Pb4STe3 (space group P-1, No. 2) by DFT (PBEsol) (remark: doubtful) => harmonic mean of the directional hole effective masses 0.107 m_e
Ag2TeCl6 (space group R-3, No. 148) by HSE06+D3(BJ) (remark: doubtful) => harmonic mean of the directional hole effective masses 1.635 m_e
Y2CBr2 (space group R-3m, No. 166), nanosheet, 1L by LDA (VWN) (remark: doubtful) => harmonic mean of the directional hole effective masses 0.689 m_e
BeHgZn2S4 (space group R3m) by DFT (PBEsol) => harmonic mean of the directional hole effective masses 0.452 m_e, Voigt–Reuss–Hill shear modulus 30.66 GPa, modulus of elasticity (Hill average) 80.92 GPa, C11 112.0 GPa, C12 49.23 GPa
Ga5N2P2As (space group Imm2, No. 44) by r²SCAN+SOC => harmonic mean of the directional hole effective masses 0.211 m_e
RbKCu2H4 (space group F-43m, No. 216) by DFT (LDA) => harmonic mean of the directional hole effective masses 0.627 m_e, ω_max(Γ) of the simulation cell 1912 1/cm, VRH Poisson's ratio 0.276, longitudinal wave velocity of the polycrystalline aggregate 4.745 km s⁻¹, polycrystalline transverse sound velocity 2.638 km s⁻¹, Debye temperature ΘD from the average sound velocity 371.6 K
Cd6Te4SSe (space group Cm, No. 8) by DFT (LDA) => harmonic mean of the directional hole effective masses 0.132 m_e
Sc2CrF8 (space group C2/m, No. 12) by PBEsol+U (remark: doubtful) => harmonic mean of the directional hole effective masses 2.768 m_e
NaTaBr6 (space group C2/m, No. 12), nanosheet, 2-layer-thick film by HSE06+D3 (remark: doubtful) => harmonic mean of the directional hole effective masses 2.276 m_e
CdAt2 (space group C2/m, No. 12) by DFT (LDA) => harmonic mean of the directional hole effective masses 0.601 m_e
Ga2SeS (space group Pm, No. 6), nanosheet, 1L by HSE12s (remark: doubtful) => harmonic mean of the directional hole effective masses 3.062 m_e
K2NH5 (space group Cm) by DFT (r2SCAN) (remark: doubtful) => harmonic mean of the directional hole effective masses 4.304 m_e
Rb2IBrF2 (space group Cmcm, No. 63) by DFT (PBEsol) => harmonic mean of the directional hole effective masses 1.590 m_e, energy relative to the composition-weighted average of RbIF and RbBrF in their I4/mmm forms -12.37 meV atom⁻¹
Ag2SiTe3 (space group Cmc21, No. 36) by DFT (r2SCAN) => harmonic mean of the directional hole effective masses 0.514 m_e
MgCd3Sn2O8 (space group Pm, No. 6) by DFT (r2SCAN) (remark: doubtful) => harmonic mean of the directional hole effective masses 2.641 m_e
Cd2Mg3ZnS6 (space group Pm, No. 6) by DFT (PBEsol) => harmonic mean of the directional hole effective masses 0.518 m_e, energy relative to the composition-weighted average of CdZn2S3 and CdMg2S3 in their R3m forms 4.096 meV atom⁻¹
CaBi2O6 (space group P-31m, No. 162) by AM05 => harmonic mean of the directional hole effective masses 3.640 m_e
Rb2PdO2 (space group Immm, No. 71) by r²SCAN+D3(BJ)-ATM => harmonic mean of the directional hole effective masses 1.760 m_e
CdZn4Se2Te3 (space group R3m, No. 160) by DFT (r2SCAN) => harmonic mean of the directional hole effective masses 0.302 m_e
ZrSnSe4 (space group P21/m, No. 11), nanosheet, 2-layer-thick film by DFT (LDA) => harmonic mean of the directional hole effective masses 0.293 m_e
SrAl2Ge2O8 (space group P-3, No. 147) by DFT (PBEsol) (remark: doubtful) => harmonic mean of the directional hole effective masses 5.682 m_e
BaAl2S2Se2 (space group Cccm, No. 66) by mBJ => harmonic mean of the directional hole effective masses 0.954 m_e
CsRbNbVN4 (space group F-43m) by DFT (LDA) (remark: doubtful) => harmonic mean of the directional hole effective masses 0.361 m_e
Sr2Sc2Ag2Te3Se3 (space group Amm2, No. 38) by mTASK => harmonic mean of the directional hole effective masses 0.435 m_e, median photon energy of the optical transitions 5.434 eV
SrCa3Cd4P6 (space group Cm, No. 8) by DFT (PBEsol) => harmonic mean of the directional hole effective masses 0.316 m_e, energy relative to the composition-weighted average of Sr2Cd2P3 and Ca2Cd2P3 in their C2/m forms 0.197 meV atom⁻¹
Mg2AlIn3Te8 (space group C2, No. 5) by sX-LDA => harmonic mean of the directional hole effective masses 0.597 m_e
Sr2Ca2Bi2S (space group I4/mmm, No. 139) by BEEF-vdW => harmonic mean of the directional hole effective masses 0.219 m_e
PbGeTeO6 (space group P312, No. 149) by DFT (LDA) => harmonic mean of the directional hole effective masses 0.649 m_e
Zn4Se3Te (space group I-42m, No. 121) by DFT (r2SCAN) => harmonic mean of the directional hole effective masses 0.267 m_e, Voigt–Reuss–Hill shear modulus 29.36 GPa, modulus of elasticity (Hill average) 75.99 GPa, C11 86.16 GPa, C12 49.18 GPa, C13 49.29 GPa
Rb2TeBr2Cl2I2 (space group C2/m, No. 12) by AM05 => harmonic mean of the directional hole effective masses 1.216 m_e
SiS2 (space group P21/c) by rMGGAC => harmonic mean of the directional hole effective masses 1.665 m_e
ZnCd2HgTe4 (space group P-42m) by DFT (r2SCAN) => harmonic mean of the directional hole effective masses 0.163 m_e, energy relative to the composition-weighted average of ZnHg3Te4 and ZnCd3Te4 in their P-43m forms 1.532 meV atom⁻¹